Computed values

Q: What does ωB97M-V//r²SCAN+rVV10 give for EtOH adsorbed on bare AlN(10-10) (coverage 1.08 per nm², reacted: split into C2H5O (on Al) and H (on N), 1 O-H bond opened) (remark: not checked against measurements; other products may be lower)?
A: The reactive adsorption energy from the gas (negative if exothermic) is -3.31 eV.

Task: estimate the HSE06-D3//r²SCAN+rVV10 result for AlMe3 adsorbed on amorphous SiO2 with 4.1 Si-CH3 per nm² (coverage 0.69 per nm², reacted: split into AlC2H6 (on O) and CH3 (on Si), 1 Al-C bond opened) (remark: not checked against measurements; one small patch, and a learned potential made the glass; counts from the monomer, though the vapour can be largely dimers; other products may be lower).
Answer: reactive adsorption energy from the gas (negative if exothermic) -2.09 eV

Task: estimate the RPBE-D3//r²SCAN+rVV10 result for adsorption structure of SiCl₄ on bare, non-hydroxylated m-ZrO₂(-111) (coverage 0.75 per nm², reacted: split into SiCl3 (on O and Zr) and Cl (on Zr), 1 Si-Cl bond opened) (remark: not checked against measurements; other products may be lower).
Answer: reactive adsorption energy from the gas (negative if exothermic) -2.16 eV

Q: What does vdW-DF2 give for HCl adsorbed on bare β-Mo2N(001) (coverage 0.69 per nm², reacted: split into Cl (on Mo) and H (on Mo), 1 Cl-H bond opened) (remark: the same calculation in r2SCAN+rVV10 missed its lab check; the surface is metastable, as it has a lower form; other products may be lower)?
A: The reactive adsorption energy from the gas (negative if exothermic) is -2.32 eV.

Q: What does vdW-DF2 give for AsH₃ on the bare RuAl(110) surface (coverage 1.00 per nm², reacted: split into AsH (on Al and Ru) and 2 × H (on Ru), 2 As-H bonds opened) (remark: the same calculation in r2SCAN+rVV10 missed its lab check; other products may be lower)?
A: The reactive adsorption energy from the gas (negative if exothermic) is -2.13 eV.

Q: What does HSE06-D3//r²SCAN+rVV10 give for Sn(NMe2)4 adsorbed on Si(100)-(2×1), with one Cl on each dimer atom (coverage 0.85 per nm², reacted: split into SnC4H12N2Cl2 (with Cl2 from the surface, unbound) and 2 × C2H6N (on Si), 2 Sn-N bonds opened) (remark: not checked against measurements; other products may be lower)?
A: The reactive adsorption energy from the gas (negative if exothermic) is -0.71 eV.

Q: What does rev-vdW-DF2 give for Hf(MeCp)2Me(OMe) adsorbed on Mo(110), with half a layer of O in threefold hollows (2×1) (coverage 0.55 per nm², reacted: split into HfC13H17O (on Mo and O) and CH3 (on Mo), 1 Hf-C bond opened) (remark: not checked against measurements; other products may be lower)?
A: The reactive adsorption energy from the gas (negative if exothermic) is -2.09 eV.

Task: estimate the vdW-DF2 result for ClF3 adsorbed on TiN(111), with a full layer of O in the places of the next N, and H on one O in three (coverage 1.08 per nm², reacted: split into Cl (on Ti), 2 × F (on Ti) and HF (with H from the surface, unbound), 3 Cl-F bonds opened) (remark: not checked against measurements; an idealized termination).
Answer: reactive adsorption energy from the gas (negative if exothermic) -11.03 eV

Task: estimate the HSE06-D3//r²SCAN+rVV10 result for InMe3 adsorbed on chlorinated rutile TiO2(110), with 2.6 terminal Cl and 2.6 bridging Cl per nm² (coverage 0.87 per nm², reacted: split into InCH3 (on Cl and O) and C2H6 (unbound), 2 In-C bonds opened and 1 C-C bond formed) (remark: not checked against measurements; depends on the slab's thickness; other products may be lower).
Answer: reactive adsorption energy from the gas (negative if exothermic) -2.81 eV

Task: estimate the r²SCAN+rVV10 result for AlCl₃(ads) on clean Ta(110) (coverage 0.81 per nm², reacted: split into Al (on Ta) and 3 × Cl (on Ta), 3 Al-Cl bonds opened) (remark: this method missed its lab check; counts from the monomer, though the vapour can be largely dimers).
Answer: reactive adsorption energy from the gas (negative if exothermic) -5.09 eV

Task: estimate the r²SCAN+rVV10 result for SiBr₄ precursor or reactant on an unpassivated α-Al₂O₃(0001) surface (coverage 0.73 per nm², reacted: split into SiBr3 (on Al and O) and Br (on Al), 1 Br-Si bond opened) (remark: not checked against measurements; other products may be lower).
Answer: reactive adsorption energy from the gas (negative if exothermic) -3.65 eV

Q: What does HSE06-D3//r²SCAN+rVV10 give for B2H6 adsorbed on hydroxylated bixbyite Y2O3(111), with 3.1 bridging OH per nm² (coverage 0.52 per nm², reacted: split into BH4 (on Y) and BH2 (on O), 2 B-H bonds opened) (remark: not checked against measurements; other products may be lower)?
A: The reactive adsorption energy from the gas (negative if exothermic) is -2.60 eV.